DFT results

Within transition-state theory on r2SCAN+rVV10, the reaction [C4H9S]* + InMe3 → Me* + [C4H9S]InMe2 (InMe3 = trimethylindium) at a full inhibitor layer of butanethiol (bound by BuSH → C4H9S* + ½ H2; 5.6 per nm²) on clean TiN(100) surface (10 Pa gas pressure, 1.78 nm² cell) (remark: not checked against measurements; from a constrained structure, not a true saddle; in the adsorbed product the ligand only bridges to the surface; its electronic state is in doubt; other bonds change too; the constraint may raise the top; the reference layer relaxed to a lower form; with estimated vibrations) is found to have a log10 of the net turnover frequency in s⁻¹ at 150 °C, neglecting competing reactions of -20.4, a log10 of the net turnover frequency in s⁻¹ at 250 °C, neglecting competing reactions of -16.7 and a log10 of the net turnover frequency in s⁻¹ at 350 °C, neglecting competing reactions of -14.2. The reaction Hf(NMe2)4 → C8H23HfN4* + H* (by C-H scission; Hf(NMe2)4 = tetrakis(dimethylamido)hafnium) at a full inhibitor layer of p-toluidine (bound by toluidine → C7H8N* + ½ H2; 1.9 per nm²), less one molecule per cell, on clean (0001) surface of ruthenium (10 Pa gas pressure, 1.57 nm² cell) was studied in transition-state theory on optB88-vdW//r2SCAN+rVV10 (remark: not checked against measurements; with estimated vibrations), where its log10 of the net turnover frequency in s⁻¹ at 150 °C, neglecting competing reactions equals 4.1, its log10 of the net turnover frequency in s⁻¹ at 250 °C, neglecting competing reactions equals 4.1 and its log10 of the net turnover frequency in s⁻¹ at 350 °C, neglecting competing reactions equals 4.0. Within transition-state theory on optB88-vdW//r2SCAN+rVV10, the reaction C2H5O* + H2 → EtOH + H* at a full inhibitor layer of ethanol (bound by EtOH + OH* → C2H5O* + H2O; 3.4 per nm²) on amorphous MoO3 with 4.1 OH/nm² (model of the native oxide on Mo) (10 Pa gas pressure, 1.46 nm² cell) (remark: r2SCAN+rVV10 missed its lab check on layers' densities and losses; one patch of a glass that a learned potential made; the loss may only thin the layer) is found to have a log10 of the net turnover frequency in s⁻¹ at 150 °C, neglecting competing reactions of -16.1, a log10 of the net turnover frequency in s⁻¹ at 250 °C, neglecting competing reactions of -12.4, a log10 of the net turnover frequency in s⁻¹ at 350 °C, neglecting competing reactions of -10.1 and a log10 of the net turnover frequency in s⁻¹ at 450 °C, neglecting competing reactions of -8.4. Within transition-state theory on optB88-vdW//r2SCAN+rVV10, the reaction Si-H* + MoCl5 → Si-MoCl4* + HCl on β-Si3N4(0001) with a mixed termination of Si-H at 6.0 nm⁻² and NH at 6.0 nm⁻² (10 Pa gas pressure, 1.50 nm² cell) (remark: r2SCAN+rVV10 missed its lab check on sticking probabilities; an approximate top, which may be no true saddle; includes a rearrangement of the surface; the adsorbed molecule has a nearly broken bond) is found to have a log10 of the net turnover frequency in s⁻¹ at 150 °C, neglecting competing reactions of -6.6, a log10 of the net turnover frequency in s⁻¹ at 250 °C, neglecting competing reactions of -5.5, a log10 of the net turnover frequency in s⁻¹ at 350 °C, neglecting competing reactions of -4.7 and a log10 of the net turnover frequency in s⁻¹ at 450 °C, neglecting competing reactions of -4.0.